First-principles data

DFT-PBEsol gives Ga substituting for Ge (site 1 of 2) in Hf3Ge3N8 (C2) (1 in 6) a net magnetic moment of the simulation cell (spin only) of 0.955 μ_B and a highest spin moment of any atom of 0.130 μ_B.

DFT-r2SCAN gives N substituting for O (site 5 of 5) in Zn2In2O5 (R3m) (1 in 20) a net magnetic moment of the simulation cell (spin only) of 1 μ_B and a highest spin moment of any atom of 0.538 μ_B.